{"compound": "CdZnF4", "system": "two-dimensional crystal, uniaxial strain of +2.4% parallel to the shortest primitive vector", "method": "HSE06@PBE", "CBM depth below vacuum [eV]": 4.32}
{"compound": "ZrTi2SnS8", "system": "two-dimensional crystal, isotropic in-plane strain of +4%", "method": "PW91", "CBM depth below vacuum [eV]": 5.89}
{"compound": "indium(III) iodide (InI3)", "system": "two-dimensional crystal", "method": "PBEsol", "CBM depth below vacuum [eV]": 4.47}
{"compound": "tin selenide (SnSe)", "system": "two-dimensional crystal", "method": "r2SCAN", "CBM depth below vacuum [eV]": 3.27}
{"compound": "W3Se5S", "system": "two-dimensional crystal, isotropic in-plane strain of +2%", "method": "PBE", "remark": "doubtful", "CBM depth below vacuum [eV]": 3.82}
{"compound": "ferric chloride (FeCl3)", "system": "two-dimensional crystal", "method": "LDA+U", "CBM depth below vacuum [eV]": 6.04}
{"compound": "Bi2GaSbTe6", "system": "sheet, on the lattice of Bi2InSbTe6", "method": "PBE", "CBM depth below vacuum [eV]": 4.51}
{"compound": "BiSbSe3", "system": "two-dimensional crystal, isotropic in-plane strain of -1.2%", "method": "HSE06", "remark": "doubtful", "CBM depth below vacuum [eV]": 4.83}
{"compound": "ZrS2", "system": "sheet", "method": "PBE", "CBM depth below vacuum [eV]": 5.33}
{"compound": "SbAsN2", "system": "sheet", "method": "PW91", "CBM depth below vacuum [eV]": 3.06}
{"compound": "germanium selenide (GeSe)", "system": "two-dimensional crystal", "method": "HSE06", "remark": "doubtful", "CBM depth below vacuum [eV]": 3.57}
{"compound": "InAl2GaSe6", "system": "two-dimensional crystal, isotropic in-plane strain of +1.2%", "method": "optB88-vdW", "remark": "doubtful", "CBM depth below vacuum [eV]": 5.47}